- Pd5In (#189): r²SCAN mean Bader basin volume (Pd) 15.9 Å³, mean Bader basin volume (In) 14.4 Å³